With PET-OMat-S (machine-learned potential), we obtain for Rb2MoCl4Br2 [I4/mmm] a GH of 4.34 GPa, a Hill Young's modulus EH of 11.34 GPa, a highest zone-center phonon frequency of the computed cell of 301.7 1/cm, a ν (Hill average) of 0.307, a polycrystalline longitudinal sound velocity of 2.178 km/s and a transverse elastic wave velocity in the polycrystal of 1.149 km/s.
With SevenNet-0 (machine-learned potential), we obtain for Ru4Cu3O12 [Im-3] a GH of 53.15 GPa, a Hill Young's modulus EH of 147.2 GPa, a C11 of 313.5 GPa, a C12 of 162.8 GPa, a C44 of 41.93 GPa and a ν (Hill average) of 0.385.
Calculations on La3YCo2In2 [Cm] with PET-OMat-S (machine-learned potential) yield a GH of 20.19 GPa, a Hill Young's modulus EH of 52.70 GPa, a highest zone-center phonon frequency of the computed cell of 156.9 1/cm, a ΔE_mix vs. Cmcm La2CoIn and Cmcm Y2CoIn of 4.263 meV/atom, a ν (Hill average) of 0.305 and a polycrystalline longitudinal sound velocity of 3.292 km/s.
With PET-OMat-S (machine-learned potential), we obtain for Mo10B4AsP [I422] a GH of 105.0 GPa, a Hill Young's modulus EH of 277.1 GPa, a highest zone-center phonon frequency of the computed cell of 581.2 1/cm, a ΔE_mix vs. I4/mcm Mo5B2P and I4/mcm Mo5B2As of 1.686 meV/atom, a ν (Hill average) of 0.320 and a polycrystalline longitudinal sound velocity of 6.617 km/s.
Calculations on ordered Cd0.25Zn0.75Se0.5Te0.5 [#38] with PET-OMat-S+D3(BJ) (machine-learned potential) yield a GH of 20.06 GPa, a Hill Young's modulus EH of 53.18 GPa and a ν (Hill average) of 0.326.
With SevenNet-0 (machine-learned potential), we obtain for ZrRh5Al4 intermetallic [#123] a GH of 46.75 GPa, a Hill Young's modulus EH of 130.0 GPa, a C11 of 256.8 GPa, a C12 of 174.4 GPa, a C13 of 167.8 GPa and a C33 of 243.1 GPa.
With SevenNet-0 (machine-learned potential), we obtain for TiMoSn [I4/mmm] a GH of 20.95 GPa, a Hill Young's modulus EH of 59.41 GPa, a C11 of 157.4 GPa, a C12 of 87.96 GPa, a C13 of 113.0 GPa and a C33 of 140.2 GPa.
Calculations on TiMoCu intermetallic [#129] with EAM (force field) yield a GH of 66.98 GPa, a Hill Young's modulus EH of 173.4 GPa, a C11 of 213.3 GPa, a C12 of 112.7 GPa, a C13 of 107.9 GPa and a C33 of 185.4 GPa.
With PET-OMat-S (machine-learned potential), we obtain for LuPd3Au intermetallic [#8] a GH of 40.00 GPa, a Hill Young's modulus EH of 108.9 GPa, a highest zone-center phonon frequency of the computed cell of 153.0 1/cm, a ΔE_mix vs. I4/m LuPd4 and I4/m LuAu4 of -18.70 meV/atom, a ν (Hill average) of 0.362 and a polycrystalline longitudinal sound velocity of 3.734 km/s.
Calculations on Y6Rh4Zn3Au3 intermetallic [#38] with PET-OMAD-S (machine-learned potential) yield a GH of 34.76 GPa, a Hill Young's modulus EH of 93.15 GPa, a highest zone-center phonon frequency of the computed cell of 208.9 1/cm, a ΔE_mix vs. P-62m Y3Rh2Au3 and P-62m Y3Rh2Zn3 of -12.97 meV/atom, a ν (Hill average) of 0.340 and a polycrystalline longitudinal sound velocity of 3.981 km/s.
Calculations on AgAlSiSe4 [#82] with DFT-HSE06 yield a GH of 19.74 GPa, a Hill Young's modulus EH of 49.81 GPa, a C11 of 53.12 GPa, a C12 of 19.14 GPa, a C13 of 29.81 GPa and a C33 of 51.41 GPa.
Calculations on RbBeF3 [P212121] with SevenNet-0 (machine-learned potential) yield a GH of 11.11 GPa, a Hill Young's modulus EH of 27.88 GPa, a ν (Hill average) of 0.255, a polycrystalline longitudinal sound velocity of 3.411 km/s, a transverse elastic wave velocity in the polycrystal of 1.956 km/s and an elastic-constant Debye temperature TD of 250.0 K.
With WC, we obtain for Ca3PClIBr [#47] a GH of 24.46 GPa, a Hill Young's modulus EH of 60.57 GPa, a ν (Hill average) of 0.238, a polycrystalline longitudinal sound velocity of 4.687 km/s, a transverse elastic wave velocity in the polycrystal of 2.747 km/s and an elastic-constant Debye temperature TD of 295.8 K.
With PET-OMat-S (machine-learned potential), we obtain for Fe4Pd4Ni intermetallic [#139] a GH of 50.30 GPa, a Hill Young's modulus EH of 136.3 GPa, a C11 of 236.0 GPa, a C12 of 107.0 GPa, a C13 of 138.5 GPa and a C33 of 175.1 GPa.
With SevenNet-l3i5 (machine-learned potential), we obtain for NbCo2Al3 [P4/mmm] a GH of 56.92 GPa, a Hill Young's modulus EH of 153.1 GPa, a C11 of 211.8 GPa, a C12 of 161.1 GPa, a C13 of 142.5 GPa and a C33 of 179.3 GPa.
With DFT-PBEsol, we obtain for CdSbO3 [#146] a GH of 33.31 GPa, a Hill Young's modulus EH of 91.33 GPa, a C11 of 205.7 GPa, a C12 of 139.2 GPa, a C13 of 75.75 GPa and a C33 of 130.7 GPa.